Computed values

At the SevenNet-0 (machine-learned potential) level, a neutral Ge vacancy defect (VGe) (11-fold site) in rhombohedral Ti2Fe3Ge2 (space group R3m) (28-atom simulation cell, with respect to the elemental phases) shows a defect formation energy of 3.8 eV.

At the hybrid DFT (HSE06) level, the (1 0 0) surface plane of tetragonal Ti2Pd2In (space group P4/mbm) (3.7-Å-thick slab) (remark: doubtful: it includes the strain energy of another functional's geometry) shows an E_surf of 1.6 J/m^2.

According to hybrid DFT (HSE06), a neutral Ca vacancy defect (VCa) in cubic CaPd7 (space group Fm-3m) (32-atom simulation cell) has a density of states N(E) averaged over approximately EF ± 0.4 eV of 0.904 states/eV per atom.

According to PET-MAD-S 1.6 (machine-learned potential), V4AuAlC2 (space group P-6m2) has a lowest Γ-point phonon frequency excluding acoustic modes (imaginary reported as negative) of 81.09 1/cm.